Compound & Symmetry & System & Functional & Remark & Result \\
\hline
orthorhombic NbW & Cmm2 & - & DFT-PBEsol & - & density of states within about 0.2 eV of the Fermi energy 0.658 states/eV per atom; intraband plasma frequency ω_p (isotropic average) 7.130 eV; ⟨ρλ⟩ (orientational average) 7.565 10⁻¹⁶ Ω m² \\
hexagonal Y3PtAl3Sn2 & P-62m & - & DFT-PBEsol & - & density of states within about 0.2 eV of the Fermi energy 0.494 states/eV per atom \\
NbMnRuIr & F-43m & - & DFT (LDA) & - & density of states within about 0.2 eV of the Fermi energy 0.451 states/eV per atom; average Fermi velocity 3.965 10⁵ m/s; spin polarization near E_F 29.76 %; maximum spin magnetic moment on a single atom 3.548 μB \\
L12 Ni3Sn & - & - & WC & - & density of states within about 0.2 eV of the Fermi energy 0.696 states/eV per atom; average Fermi velocity 1.469 10⁵ m/s \\
orthorhombic CoIrGe2 & Pmn21 & uniaxial strain ∥ [010]: +2% & hybrid DFT (HSE06) & doubtful: it relaxed to a cell whose proportions differ from the given one's by over 8% & density of states within about 0.2 eV of the Fermi energy 0.164 states/eV per atom; E(ε) − E(0) 3.938 meV atom⁻¹; uniaxial stress σ (positive in tension) 4.712 GPa \\
tetragonal GdIr2Ga2 & I4/mmm & - & PBEsol+U & - & density of states within about 0.2 eV of the Fermi energy 0.478 states/eV per atom; spin polarization near E_F -6.30 %; maximum spin magnetic moment on a single atom 6.925 μB \\
rhombohedral CuSc2O & R3m & +1.5% biaxial strain parallel to (0001) & r2SCAN+rVV10 & - & density of states within about 0.2 eV of the Fermi energy 0.653 states/eV per atom; average Fermi velocity 2.376 10⁵ m/s; E(ε) − E(0) 4.169 meV atom⁻¹; average in-plane normal stress (+ tensile, − compressive) 2.961 GPa \\
rhombohedral Ga2Se2Te & R-3m & +1% biaxial strain parallel to (0001) & DFT (LDA) & - & density of states within about 0.2 eV of the Fermi energy 0.320 states/eV per atom; E(ε) − E(0) 1.707 meV atom⁻¹; average in-plane normal stress (+ tensile, − compressive) 1.228 GPa \\